Crystal & Symmetry & Functional & Remark & Formation energy [eV atom⁻¹] \\
\hline
Pb2NiF6 & P-3 & rVV10 & - & -2.29 \\
Sn2TaSe4Te2 & P3m1 & r²SCAN+rVV10 & - & -0.42 \\
monoclinic Sc$_6$As$_3$Te$_2$Se & C2/m & PBEsol & - & -1.43 \\
monoclinic SnGe$_3$Se$_8$ & C2 & r2SCAN & - & -0.33 \\
tetragonal CaMgCu & I4mm & TM & - & 0.04 \\
tetragonal NiGaGe & P4/nmm & MACE-MPA-0 (machine-learned potential) & - & -0.23 \\
cubic Cs$_2$AuI & Fm-3m & SevenNet-l3i5 (machine-learned potential) & - & -0.94 \\
rhombohedral InSbSe$_2$ & R-3m & r2SCAN & - & -0.32 \\
LiHg2TlSe4 & I-42m & r2SCAN & - & -0.50 \\
orthorhombic Zr$_5$NbC$_2$N$_4$ & Amm2 & PBEsol & - & -1.07 \\
Os2O5 & C2/m & optB86b-vdW & doubtful: it includes the strain energy of another functional's geometry & -0.96 \\
tetragonal IrAl$_5$ & I4/mcm & SevenNet-l3i5 (machine-learned potential) & - & -0.53 \\